Task: estimate the an independent-particle absorption spectrum (r²SCAN+rVV10, shifted to HSE06's gap) result for TeSeO4 (No. 9) (gap: HSE06, wavelength: 589, thickness: 500).
Answer: calculated height of the onset of absorption above the band gap 0.14 eV, refractive index at 589 nm 2.17 and birefringence at 589 nm 0.294

Q: What does an independent-particle absorption spectrum (r²SCAN, shifted to HSE06's gap) give for ZnSb2O4 (P42/mbc)?
A: The calculated height of the onset of absorption above the band gap is 0.14 eV, the birefringence at 589 nm is 0.069 and the refractive index at 589 nm is 2.15.

Task: estimate the an independent-particle absorption spectrum (r²SCAN+rVV10, shifted to HSE06's gap) result for Tb2SrS4 (No. 62) (remark: 4f levels left out).
Answer: calculated height of the onset of absorption above the band gap 0.74 eV, birefringence at 589 nm 0.061 and refractive index at 589 nm 2.49

Task: estimate the an independent-particle absorption spectrum (r²SCAN, shifted to HSE06's gap) result for La2Pb4O7 (No. 2).
Answer: calculated height of the onset of absorption above the band gap 0.09 eV, birefringence at 589 nm 0.103 and refractive index at 589 nm 2.24

Q: What does an independent-particle absorption spectrum (r²SCAN, shifted to HSE06's gap) give for SnTiO4 (No. 30) (gap: HSE06, wavelength: 589, thickness: 500)?
A: The calculated height of the onset of absorption above the band gap is 0.10 eV, the refractive index at 589 nm is 2.20 and the birefringence at 589 nm is 0.106.

Task: estimate the an independent-particle absorption spectrum (r²SCAN, shifted to HSE06's gap) result for MoSc3N4 (No. 13) (gap: HSE06, wavelength: 589, thickness: 500).
Answer: calculated height of the onset of absorption above the band gap 0.44 eV, refractive index at 589 nm 5.22 and birefringence at 589 nm 2.120

Q: What does an independent-particle absorption spectrum (r²SCAN+rVV10, shifted to HSE06's gap) give for Ca10Sr5Li2Si4S18 (No. 166)?
A: The calculated height of the onset of absorption above the band gap is 0.04 eV, the birefringence at 589 nm is 0.039 and the refractive index at 589 nm is 2.37.

Q: What does an independent-particle absorption spectrum (r²SCAN+rVV10, shifted to HSE06's gap) give for B4P4H16F4 (No. 8) (gap: HSE06, wavelength: 589, thickness: 500)?
A: The calculated height of the onset of absorption above the band gap is 0.02 eV, the refractive index at 589 nm is 1.69 and the birefringence at 589 nm is 0.131.

Task: estimate the an independent-particle absorption spectrum (r²SCAN, shifted to HSE06's gap) result for ZnPb3O4 (No. 198).
Answer: calculated height of the onset of absorption above the band gap 0.00 eV, birefringence at 589 nm 0.000 and refractive index at 589 nm 2.27

Q: What does an independent-particle absorption spectrum (r²SCAN, shifted to HSE06's gap) give for Rb3MgTiBr9 (P63)?
A: The calculated height of the onset of absorption above the band gap is 0.12 eV, the birefringence at 589 nm is 0.011 and the refractive index at 589 nm is 2.02.

Q: What does an independent-particle absorption spectrum (r²SCAN, shifted to HSE06's gap) give for V10K5O27F (No. 6) (gap: HSE06, wavelength: 589, thickness: 500)?
A: The calculated height of the onset of absorption above the band gap is 0.08 eV, the refractive index at 589 nm is 2.10 and the birefringence at 589 nm is 0.145.

Q: What does an independent-particle absorption spectrum (r²SCAN+rVV10, shifted to HSE06's gap) give for Sn2Ga6GeSe9 (No. 157)?
A: The calculated height of the onset of absorption above the band gap is 0.42 eV, the birefringence at 589 nm is 0.095 and the refractive index at 589 nm is 3.07.

Task: estimate the r²SCAN result for ordered Hg0.25Zn0.75SiAs2 (No. 81) (gap: own, wavelength: 589, thickness: 500).
Answer: calculated height of the onset of absorption above the band gap 0.14 eV, calculated Kane energy of the transition across the least direct gap 5.10 eV, refractive index at 589 nm 3.89 and birefringence at 589 nm 0.011

Q: What does an independent-particle absorption spectrum (r²SCAN+rVV10, shifted to HSE06's gap) give for Ba16GeO17 (No. 11) (gap: HSE06, wavelength: 589, thickness: 500)?
A: The calculated height of the onset of absorption above the band gap is 0.00 eV, the refractive index at 589 nm is 2.04 and the birefringence at 589 nm is 0.095.

Q: What does an independent-particle absorption spectrum (r²SCAN, shifted to HSE06's gap) give for YSiBr5 (P21/m)?
A: The calculated height of the onset of absorption above the band gap is 0.00 eV, the birefringence at 589 nm is 0.157 and the refractive index at 589 nm is 1.92.

Q: What does r²SCAN give for Nb3ScO6 (No. 182) (gap: own, wavelength: 1550, thickness: 500)?
A: The calculated height of the onset of absorption above the band gap is 0.01 eV, the calculated Kane energy of the transition across the least direct gap is 2.72 eV, the refractive index at 1550 nm is 2.97 and the birefringence at 1550 nm is 0.899.

Task: estimate the an independent-particle absorption spectrum (r²SCAN, shifted to HSE06's gap) result for CdCu2SiSeS3 (No. 8).
Answer: calculated height of the onset of absorption above the band gap 0.08 eV, birefringence at 589 nm 0.080 and refractive index at 589 nm 2.78

Task: estimate the an independent-particle absorption spectrum (r²SCAN+rVV10, shifted to HSE06's gap) result for Ga4Cd9Te11 (No. 25).
Answer: calculated height of the onset of absorption above the band gap 0.21 eV, birefringence at 589 nm 0.150 and refractive index at 589 nm 3.35

Experimentally, GeSe2 (phase not stated) has a refractive index of 2.65 (at 589 nm, least principal value).
Task: estimate the an independent-particle absorption spectrum (r²SCAN, shifted to HSE06's gap) result for GeSe2 (P42/nmc).
Answer: calculated height of the onset of absorption above the band gap 0.20 eV, birefringence at 589 nm 0.327 and refractive index at 589 nm 2.91

Task: estimate the an independent-particle absorption spectrum (r²SCAN+U, shifted to HSE06's gap) result for VTiO3 (No. 148) (gap: HSE06, wavelength: 589, thickness: 500).
Answer: calculated height of the onset of absorption above the band gap 0.26 eV, refractive index at 589 nm 4.31 and birefringence at 589 nm 1.222

In experiments on GeS (Pnma), the refractive index is 3.48 (at 589 nm).
Task: estimate the an independent-particle absorption spectrum (r²SCAN+D4, shifted to HSE06's gap) result for GeS (R-3m).
Answer: calculated height of the onset of absorption above the band gap 0.59 eV, birefringence at 589 nm 0.347 and refractive index at 589 nm 3.94

Q: What does r²SCAN+U give for CuDyO3 (No. 62) (remark: 4f levels left out)?
A: The calculated height of the onset of absorption above the band gap is 0.14 eV, the birefringence at 589 nm is 0.256 and the refractive index at 589 nm is 2.20.

Task: estimate the an independent-particle absorption spectrum (r²SCAN, shifted to HSE06's gap) result for Li6BP(PO4)2 (Pm).
Answer: calculated height of the onset of absorption above the band gap 0.00 eV, birefringence at 589 nm 0.391 and refractive index at 589 nm 1.94

Task: estimate the an independent-particle absorption spectrum (r²SCAN+rVV10, shifted to HSE06's gap) result for Ga4Zn9Te11 (No. 6).
Answer: calculated height of the onset of absorption above the band gap 0.24 eV, birefringence at 589 nm 0.160 and refractive index at 589 nm 3.33